DFT results

formula & system & functional & remark & result \\
\hline
CaBe2Ge2-type SrPd$_2$Sb$_2$ & r2SCAN-relaxed structure & LAK + Boltzmann transport with a constant mean free path & the same calculation in r2SCAN missed its lab check; so anisotropic that a polycrystal's value can lie far from the mean & apparent carrier concentration from the magnitude of the mean Hall coefficient at 295 K 7.23 ×10²² cm⁻³; carrier Hall mobility normalised to a mean free path of 1 nm at 295 K 0.470 cm²/Vs \\
SiHMe3 adsorbed on amorphous Al2O3 with 7.2 OH per nm² & coverage 0.90 per nm², intact & rev-vdW-DF2//r²SCAN+rVV10 & not checked against measurements; one small patch, and a learned potential made the glass; the surface is metastable, as it has a lower form & E$_{slab}$+ads − E$_{slab}$ − E$_{ads}$,free -0.50 eV \\